First-principles data

ZrSi (Fm-3m)
functional: DFT (r2SCAN)
longitudinal acoustic velocity (polycrystalline average): 6.031 km/s
polycrystalline shear wave velocity: 3.154 km/s
θ_D^el: 388.9 K

CGe2Si5 (I-42m)
functional: hybrid DFT (HSE06)
calculated band gap: 0.74 eV

Ga3BP4 (R3m)
functional: PET-MAD-S 1.6 (machine-learned potential)
remark: without LO-TO splitting
ω_max(Γ): 718 1/cm

Ba2IrZnN (P4/mmm)
functional: HISS
calculated band gap: 0.00 eV

Al7P3As4 (R3m)
functional: DFT (r2SCAN)
ΔE_f: -0.68 eV/atom

ordered In0.6Ga0.2Al0.2N (R3m), +3% biaxial strain parallel to (10-10)
functional: PET-OMat-S (machine-learned potential)
lowest zone-center optical phonon frequency (negative if imaginary): 60.12 1/cm

Zr4CuZn (P4/mmm)
functional: hybrid DFT (HSE06)
lowest zone-center optical phonon frequency (negative if imaginary): 77.86 1/cm

WAgNi4 (F-43m)
functional: hybrid DFT (HSE06)
lowest zone-center optical phonon frequency (negative if imaginary): -27.03 1/cm

TlAsF6 (R-3), -1.5% biaxial strain in the (11-20) plane
functional: GW (G₀W₀@PBEsol)
calculated band gap: 8.57 eV

half-Heusler ScPtSb, -3% biaxial strain parallel to (110)
functional: SCAN+rVV10
average volume per atom: 20.0 Å3/atom

ordered Cs0.5Rb0.5Br2 (C2/m)
functional: SG4
remark: doubtful
conduction-band effective mass: 0.89 m0

Zn2PtO4 (Cmmm)
functional: RPA@r2SCAN
ΔE_f: -1.18 eV/atom

Sr2AgZn (Amm2)
functional: PET-OMAD-S (machine-learned potential)
average volume per atom: 30.3 Å3/atom

ordered In0.5Al0.5S (C2/c), in the unit cell of InAlSe2
functional: PET-MAD-S 1.6 (machine-learned potential)
remark: without LO-TO splitting
ω_max(Γ): 480 1/cm

Zr3RhPd2Al3 (P-62m)
functional: SevenNet-0 (machine-learned potential)
remark: doubtful: it relaxed to a cell whose proportions differ from the given one's by over 8%
K_0: 133 GPa

BaB2ZrO6 (R-3)
functional: hybrid DFT (HSE06)
ΔE_f: -3.11 eV/atom

ordered Ta0.5Nb0.5Te (P-62m)
functional: DFT (PBEsol)
longitudinal acoustic velocity (polycrystalline average): 4.659 km/s
polycrystalline shear wave velocity: 2.545 km/s
θ_D^el: 306.7 K

MgZr2Rh (P4mm), [110] axis strained uniaxially by +1%
functional: hybrid DFT (HSE06)
average DOS within approximately ±0.2 eV of the Fermi level: 0.378 states/eV per atom
mean carrier speed at the Fermi energy: 4.913 10⁵ m/s
ΔE vs. the undeformed cell: 0.886 meV/atom
axial stress under uniaxial loading (tensile positive): 1.327 GPa

ZnSe, [001] axis strained uniaxially by -3%
functional: DFT (LDA)
remark: doubtful
direction-averaged optical dielectric constant: 7.490
long-wavelength refractive index n_∞ averaged over polarisation directions: 2.737
lab value: unstrained ZnSe (F-43m): refractive index = 2.62 (average index); unstrained ZnSe (zinc blende, F-43m): electronic permittivity = 5.75

Mn2Fe2Ni (I4mm)
functional: DFT (LDA)
remark: doubtful: it includes the strain energy of another functional's geometry
ΔE_f: 0.51 eV/atom

Cs2KCuF6 (Fm-3m)
functional: HSE12
lowest zone-center optical phonon frequency (negative if imaginary): 64.85 1/cm

orthorhombic NiGe (Pnma), +1.6% biaxial strain in the (010) plane
functional: DFT (r2SCAN)
maximum first-shell Ge–neighbour separation r_max: 2.505 angstrom
out-of-plane strain normal to (010): -2.148 %

bcc K, +2% biaxial strain parallel to (001)
functional: DFT (PBEsol)
average DOS within approximately ±0.2 eV of the Fermi level: 0.744 states/eV per atom
mean carrier speed at the Fermi energy: 8.273 10⁵ m/s
orientationally averaged unscreened plasma frequency: 4.214 eV
Drude ħω_p (ab-plane component): 4.215 eV
ħω_p,c: 4.212 eV
directionally averaged resistivity–mean free path product: 21.90 10⁻¹⁶ Ω m²
lab value: unstrained K (Im-3m): plasma energy = 3.9 eV; unstrained K (bcc, Im-3m): plasma energy = 3.72 eV (optical)

CaLaMg4 (Immm)
functional: vdW-DF-C09
average volume per atom: 28.0 Å3/atom